Simulation summary

compound  case  method  remark  result
dried amorphous SiO<sub>2</sub> surface with strained, exposed Si and a free OH density of 1.4 nm⁻²  C atom (in C2H6N; bonded to 3 H and N; one of 2 alike) of reacted Mo(NMe2)4 (split into C6H18MoN3 (on O) and C2H6N (on Si)), adsorbate coverage of 0.69 per nm²  HSE06 ΔSCF on r2SCAN+rVV10 geometries  its lab check passed, but had no case like this; one small patch, and a learned potential made the glass; the surface is metastable, as it has a lower form; other products may be lower  core-level C 1s binding energy (from the vacuum level of the adsorbate-free surface, calibrated to one measured line) 290.97 eV
Ru(0001) fully covered with fcc-site H  C atom (in C6H12; bonded to H and 2 C, and to Ru of the surface; C-C 1.49 to 1.54 Å, C-surface Ru 2.17 Å) of reacted 3-hexyne (turned into C6H11 (with H from the slab, on H and Ru)), adsorbate coverage of 0.99 per nm²  PBEsol ΔSCF on r2SCAN+rVV10 geometries  its lab check passed, but had no case like this; other products may be lower  core-level C 1s binding energy (from the Fermi level, calibrated to one measured line) 283.77 eV